{"formula": "HCO adsorbed on Al/Cu-terminated η2-CuAl(001) (axes b < c < a)", "xc": "r²SCAN+rVV10//rev-vdW-DF2", "remark": "the same calculation in rev-vdW-DF2 missed its lab check", "formation energy E_f with respect to gaseous CH₄, H₂O and H₂ [eV]": 1.30}
{"formula": "atomic Ir adsorbed on Ir(100)", "xc": "RPBE//rev-vdW-DF2", "remark": "the same calculation in rev-vdW-DF2 missed its lab check", "E_form relative to bulk Ir [eV]": 0.70}
{"formula": "CH₂N adsorbed on Si-terminated Mo₃Si(110) precovered with 11.8 N per nm²", "case": "A = 1.35 nm²", "xc": "optB88-vdW//rev-vdW-DF2", "remark": "the same calculation in rev-vdW-DF2 missed its lab check on clean surfaces; the surface itself rearranges; the layer rearranges into a higher form than its reference, and a lower one may exist; the layer has a lower arrangement that the search missed; may include a further rebuilding of the surface", "formation energy E_f with respect to gaseous CH₄, NH₃ and H₂ [eV]": 0.66, "change in adsorption energy relative to the clean surface (positive = weaker binding) [eV]": -0.26}
{"formula": "BH2 adsorbed on Mo(321) precovered with 6.3 Br per nm²", "case": "1.11 nm² cell", "xc": "r²SCAN+rVV10//rev-vdW-DF2", "remark": "the same calculation in rev-vdW-DF2 missed its lab check on clean surfaces", "energy of formation from BH₃(g) and H₂(g) [eV]": -2.39, "change in adsorption energy relative to the clean surface (positive = weaker binding) [eV]": 0.57}